- BeZn5Te6 [P3m1]: EV93 one-third of the trace of the high-frequency dielectric tensor 7.679, static refractive index n(0) averaged over directions 2.771
- Ca3AsF3 [P21/m]: PBEsol (remark: doubtful) one-third of the trace of the high-frequency dielectric tensor 4.370, static refractive index n(0) averaged over directions 2.091
- Ba2AuO2Cl [R-3m], (11-20) biaxial strain, ε = +2%: N12 one-third of the trace of the high-frequency dielectric tensor 3.455, static refractive index n(0) averaged over directions 1.859
- BeCdSe2 [Cm]: r2SCAN+D3(BJ)-ATM one-third of the trace of the high-frequency dielectric tensor 6.150, static refractive index n(0) averaged over directions 2.480
- RbCdBiI6 [P312], at 3 GPa: r2SCAN one-third of the trace of the high-frequency dielectric tensor 4.762, static refractive index n(0) averaged over directions 2.182, double refraction (n_e − n_o) -0.138
- Be2Cd2Se3S [Cm], in the Be2Zn2Se3S lattice: AK13 one-third of the trace of the high-frequency dielectric tensor 5.513, static refractive index n(0) averaged over directions 2.348
- MgAs2 [I4_122]: PBEsol (remark: doubtful) one-third of the trace of the high-frequency dielectric tensor 11.80, Tr(κ_L)/3 at 300 K 4.316 W m-1 K-1, lattice thermal conductivity κ_⊥ (normal to c) at 300 K 3.610 W m-1 K-1, lattice thermal conductivity κ_L along c at 300 K 5.727 W m-1 K-1, average κ_L at 300 K (isotopically pure) 4.341 W m-1 K-1, static refractive index n(0) averaged over directions 3.434
- GaAlP2 [C2/m], at 2 GPa: r2SCAN+D3(BJ) (remark: doubtful) one-third of the trace of the high-frequency dielectric tensor 10.26, static refractive index n(0) averaged over directions 3.204
- K2PdS3 [C2/m]: PBEsol (remark: doubtful) one-third of the trace of the high-frequency dielectric tensor 9.410, static refractive index n(0) averaged over directions 3.068
- BaCu2S2 [I4_1/amd], (001) biaxial strain, ε = -2%: PBEsol one-third of the trace of the high-frequency dielectric tensor 6.436, static refractive index n(0) averaged over directions 2.537
- PbZnCd2Se2Te2 [Cm]: PBEsol (remark: doubtful) one-third of the trace of the high-frequency dielectric tensor 9.914, static refractive index n(0) averaged over directions 3.149
- Rb2LuInI6 [Fm-3m]: r2SCAN+D4 one-third of the trace of the high-frequency dielectric tensor 3.863, static refractive index n(0) averaged over directions 1.966, double refraction (n_e − n_o) 0.000